First-principles data

[SevenNet-l3i5 (machine-learned potential)] CoMnY2O6 [P-6m2, #187], +2% biaxial strain in the (11-20) plane (remark: not the ground state): atomic volume = 13.1 Å³ per atom